With r2SCAN, we obtain for neutral H at an interstitial site in V-Mn-Ni compound VMnNi$_{14}$ (P4/mmm) (32-atom cell, chemical potentials of the pure elements) (remark: doubtful: it includes the strain energy of another functional's geometry) a formation energy E$_f$ of 0.12 eV.
With r2SCAN, we obtain for MoSiC$_2$ (R3m) a formation enthalpy of 0.21 eV/atom.
With r2SCAN, we obtain for the (11-20) face of scandium vanadium boride ScVB$_4$ (P6/mmm) (slab thickness = 6.0 Å) a density of states within about 0.2 eV of the Fermi energy of 0.419 states/eV per atom.
Calculations on CsIrS2(11-20) surface (P63/mmc) (7.5 Å thick film) with HSE06 (remark: doubtful: it includes the strain energy of another functional's geometry) yield a specific surface energy of 0.62 J m-2.
Calculations on a neutral Ta-site vacancy in potassium scandium tantalum oxide K$_3$ScTa$_2$O$_9$ (P-3m1) (30-atom cell, chemical potentials of the pure elements) with SevenNet-0 (machine-learned potential) yield a formation energy E$_f$ of 15.34 eV.
With HSE06, we obtain for a (100)-oriented In$_2$AlPAs$_2$ surface (I-4m2) (slab thickness = 4.2 Å) a computed band-gap energy of 2.36 eV.
With PBEsol, we obtain for the rubidium chloride RbCl$_2$ (I4/mmm) a mean atomic volume of 34.1 A^3/atom.
With HISS, we obtain for In$_5$NP$_3$As (Cm) a computed band-gap energy of 0.38 eV.
With r2SCAN+D3(BJ), we obtain for Ga4S3Te3 (Cm) a formation enthalpy of -0.45 eV/atom.
Calculations on Cs incorporated on the Rb sublattice (next to 3 Bi and 6 K) in Rb$_2$K$_4$SbBi (P-6m2) (substitution level 1/6) with PBEsol yield a substitutional energy of 0.08 eV.
With r2SCAN+rVV10, we obtain for Ge incorporated on the Si sublattice (4-fold site) in strontium magnesium gold silicide Sr$_2$MgAu$_4$Si$_3$ (P-4m2) (substitution level 1/12) a density of states within about 0.4 eV of the Fermi energy of 0.365 states/eV per atom.
With r2SCAN+D3(BJ), we obtain for K$_4$InBr$_4$Cl (I4/m) (remark: doubtful: it includes the strain energy of another functional's geometry) an energy of mixing ΔE$_{mix}$ (reference states: K$_4$InBr$_5$ and K$_4$InCl$_5$, both in space group I4/m) of 4.456 meV per atom.
Calculations on a (100)-oriented Na$_2$LiPSe$_4$ surface (I-4) (slab thickness = 14.2 Å) with r2SCAN+D3(BJ) yield an EA of 3.91 eV.
With r2SCAN+D3(BJ)-ATM, we obtain for a (100)-oriented Rb$_2$CdF$_2$Cl$_2$ surface (I4/mmm) (slab thickness = 9.1 Å) an IP of 6.39 eV.
With PBEsol, we obtain for the Fe-Co compound Fe$_{11}$Co (P-6m2) a bulk elastic modulus of 322 GPa.
With PBEsol, we obtain for Hg substituting for Ga in HfTi2Ga2 (P4/mbm) (6.25% Hg) (remark: doubtful: the cells may differ in a second way, such as a distortion that only some of them made, so their differences needn't come from the stated change) a density of states within about 0.4 eV of the Fermi energy of 1.015 states/eV per atom.
With MACE-MPA-0 (machine-learned potential), we obtain for a neutral Ba-site vacancy (site 1 of 2) in barium scandium titanium oxide Ba$_3$ScTi$_2$O$_9$ (P-3m1) (30-atom cell, chemical potentials of the pure elements) a formation energy E$_f$ of 8.78 eV.
Calculations on the Co-Cu-Ni compound Co$_{10}$CuNi (Cm) with r2SCAN yield a magnetic moment per atom of 1.53 Bohr magnetons per atom.
With LDA, we obtain for NaCl-type ScSe a density of states within about 0.4 eV of the Fermi energy of 0.651 states/eV per atom.
With r2SCAN+D3(BJ)-ATM+SOC, we obtain for the (100) face of Th-Pd-In compound Th$_2$Pd$_2$In (P4/mbm) (slab thickness = 11.7 Å) a density of states within about 0.2 eV of the Fermi energy of 0.811 states/eV per atom.
Calculations on Nb incorporated on the Zn sublattice in ZnGeO$_3$ ilmenite (substitution level 1/8) with vdW-DF2 (remark: doubtful: the moment doesn't fit the electron count, so bands are partly filled on this k-mesh) yield a total spin magnetic moment of the cell of 2.485 Bohr magnetons and a maximum local spin moment of 1.714 Bohr magnetons.
With HISS, we obtain for the Pd-Ni compound Pd$_4$Ni$_5$ (I4/mmm) a mean atomic volume of 13.5 A^3/atom.
With MACE-MPA-0 (machine-learned potential), we obtain for a (10-10)-oriented hexagonal Laves phase TaV$_2$ surface (slab thickness = 8.7 Å) a specific surface energy of 2.48 J m-2.
Calculations on the W-Ru-Al compound WRu$_6$Al$_5$ (Cmmm) with PBEsol yield a mean atomic volume of 13.4 A^3/atom.
Calculations on the (010) surface of TaMn2B4 (Immm) (7.8 Å film) with vdW-DF2 yield a density of states within about 0.2 eV of the Fermi energy of 0.494 states/eV per atom, a spin polarization ratio near the Fermi energy of -4.14 % and a maximum local spin moment of 2.311 Bohr magnetons.
With BEEF-vdW, we obtain for the (101) face of Nb-Pd compound Nb$_2$Pd (I4/mcm) (slab thickness = 6.0 Å) (remark: doubtful: it includes the strain energy of another functional's geometry) a specific surface energy of 2.01 J m-2.
Calculations on Ga$_2$Al$_4$N$_3$P$_3$ (P3m1) with HSE06 yield a computed energy of the lowest unoccupied state relative to the highest occupied state of 0.091 eV.
Calculations on Ir substituting for Zn in spinel ZnGa2O4 (Fd-3m) (1 in 4) with vdW-DF-C09 (remark: doubtful: it includes the strain energy of another functional's geometry) yield a substitutional energy of 6.49 eV.
Calculations on neutral antisite Hg on the Cd sublattice (site 4 of 5) in ordered Cd$_{0.625}$Hg$_{0.25}$Zn$_{0.125}$S (P1) (32 atoms/cell) with HSE06 yield a computed largest spacing between adjacent energy levels near the Fermi level of 1.634 eV and a computed energy of the lowest unoccupied state relative to the highest occupied state of 1.634 eV.
Calculations on a neutral Ga-site vacancy (site 3 of 6) in gallium aluminum nitride Ga$_6$AlN$_7$ (Cm) (28 atoms/cell) with WC yield a total spin magnetic moment of the cell of 3 Bohr magnetons and a maximum local spin moment of 0.243 Bohr magnetons.
With PBEsol, we obtain for the Fe-Ga compound Fe$_8$Ga (I4/mmm) a polycrystalline shear wave velocity of 3.360 km/s and a Debye temperature (elastic) of 500.2 K.
Calculations on a neutral Se-site vacancy in silver manganese selenide AgMnSe$_2$ (P-3m1) (36-atom cell, chemical potentials of the pure elements) with r2SCAN yield a formation energy E$_f$ of 1.28 eV.